Calculated properties

RuO2 (Pa-3), Cu substituting for Ru, 1 in 8; HSE06; energy of substitution: 3.1 eV
orthorhombic Pd3B (palladium boride) (Pnma), Pt on the Pd site (Pt_Pd) (13-fold site), substituted fraction x = 1/24; r²SCAN; energy of substitution: 0.0 eV